DFT results

vdW-DF3-opt1 predicts that La2ZnGa3Al4 (P-4m2) has a calculated band gap of 0.00 eV. WC gives Sr2SbH (P4/nmm) a harmonic mean of the directional hole effective masses of 0.516 m0. PET-OMat-S (machine-learned potential) predicts that YInSc2Al2N6 (Cm) has an E_f of -1.19 eV/atom. PBEsol predicts that B3As2Bi (P3m1) has a V/N of 15.7 Å³ per atom. PBEsol gives SnSi4Ge2C (Pm) (+2% (001) biaxial strain, out-of-plane dimension fixed) (remark: without LO-TO splitting) an ω_max(Γ) of 727 1/cm. rev-vdW-DF2 predicts that Sr2ThAg2S5 (C2/m) has a calculated E_g (direct) of 1.389 eV. r2SCAN+D3(BJ)-ATM+SOC predicts that RbKLiRhH6 (P3m1) has an E_f of -0.49 eV/atom. HSEsol predicts that CsLiMnTe2 (I-4m2) (biaxially strained by +1.6% in the (001) plane) (remark: not the ground state) has a frequency of the lowest Γ-point optical mode (negative values denote imaginary frequencies) of 48.04 1/cm. PET-OMat-S (machine-learned potential) predicts that Sr3Al2As3P (C2) (+2.4% uniaxial strain along [100], other dimensions held) has a total energy per atom referenced to zero strain of 3.823 meV/atom and a uniaxial stress σ (positive in tension) of 1.812 GPa. PBEsol predicts that BaZnO2 (P3121) (-1% uniaxial strain parallel to [1-100]) has a frequency of the lowest Γ-point optical mode (negative values denote imaginary frequencies) of 68.97 1/cm. HSE06 gives MgSc3N (Pm-3m) a DOS within ~0.2 eV of E_F of 0.538 states/eV per atom. r2SCAN predicts that Y4ZnGe3 (P4/mmm) has an E_f of -0.64 eV/atom.